First-principles data

Sr6MgZn2 (Immm) / DFT (r2SCAN) / states at the Fermi level: 0.83 per eV per atom
Sc2IrAl8 (P4/mmm) / DFT (r2SCAN) / mean Bader basin volume (Sc): 11.6 Å³ / mean Bader basin volume (Ir): 40.4 Å³ / mean Bader basin volume (Al): 15.5 Å³